First-principles data

Q: What does DFT (r2SCAN) give for a neutral P vacancy (site 5 of 7) in In6AlP7 (space group R3m, no. 160) (42-atom supercell)?
A: The avg. 1NN radial relaxation around the defect (+ outward, − inward) is -0.011 Å and the largest displacement magnitude among host-lattice atoms is 0.745 Å.

Q: What does DFT (r2SCAN) give for a neutral Ba vacancy in Ba2Ir3O8 (space group C2/m, no. 12) (26-atom supercell)?
A: The avg. 1NN radial relaxation around the defect (+ outward, − inward) is 0.044 Å and the largest displacement magnitude among host-lattice atoms is 0.245 Å.

Q: What does DFT (r2SCAN) give for a neutral S vacancy in In6Se3S2 (space group C2/m) (33-atom cell)?
A: The avg. 1NN radial relaxation around the defect (+ outward, − inward) is -0.289 Å and the largest displacement magnitude among host-lattice atoms is 0.504 Å.

Q: What does DFT (r2SCAN) give for a neutral O vacancy (next to 1 Ta and 1 Ti) in K3TiTa2O9 (space group P-3m1, no. 164) (30-atom supercell)?
A: The avg. 1NN radial relaxation around the defect (+ outward, − inward) is 0.299 Å and the largest displacement magnitude among host-lattice atoms is 0.303 Å.

Q: What does DFT (r2SCAN) give for a neutral Zn vacancy (site 4 of 5) in ordered ZnS0.5Se0.375Te0.125 (space group Pmm2, no. 25) (32-atom supercell)?
A: The avg. 1NN radial relaxation around the defect (+ outward, − inward) is -0.098 Å and the largest displacement magnitude among host-lattice atoms is 0.213 Å.

Q: What does DFT (r2SCAN) give for a neutral Sn vacancy (4-fold site) in Ca2Rh4Sn3Sb (space group P-4m2, no. 115) (30-atom supercell)?
A: The avg. 1NN radial relaxation around the defect (+ outward, − inward) is -0.095 Å and the largest displacement magnitude among host-lattice atoms is 0.115 Å.

Q: What does DFT (r2SCAN) give for a neutral La vacancy in La2Ag4ZnGa3 (space group P-4m2, no. 115) (30-atom supercell)?
A: The avg. 1NN radial relaxation around the defect (+ outward, − inward) is -0.009 Å and the largest displacement magnitude among host-lattice atoms is 0.193 Å.

Q: What does DFT (r2SCAN) give for a neutral Zr-on-Sn antisite (site 1 of 2) in HfZrSn2O8 (space group Pm) (24-atom cell)?
A: The avg. 1NN radial relaxation around the defect (+ outward, − inward) is 0.017 Å and the largest displacement magnitude among host-lattice atoms is 0.104 Å.

Q: What does DFT (r2SCAN) give for a neutral Co-on-S antisite in Ti3CoS6 (space group R-3) (30-atom cell)?
A: The avg. 1NN radial relaxation around the defect (+ outward, − inward) is -0.011 Å and the largest displacement magnitude among host-lattice atoms is 0.178 Å.

Task: estimate the hybrid DFT (HSE06) result for a neutral C antisite on the N site in Rb2HgC4N4 (space group I41/amd, no. 141) (44-atom supercell).
Answer: avg. 1NN radial relaxation around the defect (+ outward, − inward) 0.049 Å and largest displacement magnitude among host-lattice atoms 0.321 Å

Q: What does DFT (r2SCAN) give for a neutral N vacancy (next to 2 Al, 1 Ga and 1 In) in In2Ga3Al2N7 (space group Cm, no. 8) (42-atom supercell)?
A: The avg. 1NN radial relaxation around the defect (+ outward, − inward) is 0.009 Å and the largest displacement magnitude among host-lattice atoms is 0.267 Å.

Q: What does DFT (r2SCAN) give for a neutral In vacancy (site 1 of 3) in In5AlSb6 (space group P-4m2, no. 115) (24-atom supercell)?
A: The avg. 1NN radial relaxation around the defect (+ outward, − inward) is -0.343 Å and the largest displacement magnitude among host-lattice atoms is 0.353 Å.

Q: What does DFT (r2SCAN) give for a neutral Sn vacancy (site 1 of 3) in Ca2AgZn3Sn4 (space group P-4m2, no. 115) (30-atom supercell) (remark: doubtful: a label or description may not fit the structure that was computed)?
A: The avg. 1NN radial relaxation around the defect (+ outward, − inward) is -0.815 Å.

Q: What does DFT (r2SCAN) give for a neutral Pt vacancy (next to 2 Ge and 10 Pt) in Pt5Ge (space group C2/m, no. 12) (36-atom supercell)?
A: The avg. 1NN radial relaxation around the defect (+ outward, − inward) is -0.057 Å and the largest displacement magnitude among host-lattice atoms is 0.131 Å.

Q: What does DFT-PBEsol give for a neutral Ga vacancy (site 2 of 6) in Ga6Al2As3Sb5 (space group Pm) (32-atom cell)?
A: The avg. 1NN radial relaxation around the defect (+ outward, − inward) is -0.358 Å and the largest displacement magnitude among host-lattice atoms is 0.433 Å.

Q: What does DFT (r2SCAN) give for a neutral Fe vacancy (14-fold site) in ZrFe3Ge2 (space group P63/mmc) (36-atom cell)?
A: The avg. 1NN radial relaxation around the defect (+ outward, − inward) is -0.021 Å and the largest displacement magnitude among host-lattice atoms is 0.115 Å.

Task: estimate the hybrid DFT (HSE06) result for a neutral Sn vacancy (site 2 of 2) in MgSnO2 (space group Fmm2) (36-atom cell).
Answer: avg. 1NN radial relaxation around the defect (+ outward, − inward) 0.263 Å and largest displacement magnitude among host-lattice atoms 0.294 Å

Task: estimate the DFT (r2SCAN) result for a neutral Zr vacancy (4-fold site) in Zr4SiC2 (space group P21/m, no. 11) (28-atom supercell).
Answer: avg. 1NN radial relaxation around the defect (+ outward, − inward) 0.187 Å and largest displacement magnitude among host-lattice atoms 0.220 Å

Task: estimate the DFT (r2SCAN) result for a neutral C antisite on the N site (site 5 of 5) in Nb3Mo3CN5 (space group P3m1, no. 156) (48-atom supercell).
Answer: avg. 1NN radial relaxation around the defect (+ outward, − inward) -0.010 Å and largest displacement magnitude among host-lattice atoms 0.017 Å

Q: What does DFT (r2SCAN) give for a neutral N vacancy (site 2 of 3) in ZrNb2N3 (space group P-6m2, no. 187) (48-atom supercell)?
A: The avg. 1NN radial relaxation around the defect (+ outward, − inward) is -0.003 Å and the largest displacement magnitude among host-lattice atoms is 0.060 Å.

Q: What does DFT (r2SCAN) give for a neutral Ba antisite on the Ca site in Ba5Ca (space group Amm2, no. 38) (36-atom supercell)?
A: The avg. 1NN radial relaxation around the defect (+ outward, − inward) is 0.069 Å and the largest displacement magnitude among host-lattice atoms is 0.091 Å.

Task: estimate the DFT (r2SCAN) result for a neutral Ga vacancy in SrZn3Ga (space group I4mm, no. 107) (25-atom supercell).
Answer: avg. 1NN radial relaxation around the defect (+ outward, − inward) -0.069 Å and largest displacement magnitude among host-lattice atoms 0.270 Å

Task: estimate the DFT (r2SCAN) result for a neutral Ga vacancy (site 1 of 2) in InGa4Te7 (space group Pmn21, no. 31) (24-atom supercell).
Answer: avg. 1NN radial relaxation around the defect (+ outward, − inward) -0.306 Å and largest displacement magnitude among host-lattice atoms 0.899 Å

Q: What does DFT (r2SCAN) give for a neutral vacancy in Bi (space group P63/mmc, no. 194) (32-atom supercell)?
A: The avg. 1NN radial relaxation around the defect (+ outward, − inward) is -0.150 Å and the largest displacement magnitude among host-lattice atoms is 0.528 Å.